| Compound | Space group | Theory | Remark | ΔE_H* − ΔE_S* (RPBE) [eV] |
|---|---|---|---|---|
| Lu2MoTc3 | P6_3/mmc | RPBE | +2.36 eV on another face | 2.05 |
| Ti3Mo2Tc3 | Immm | RPBE | +1.94 eV and +2.18 eV on other faces | 1.90 |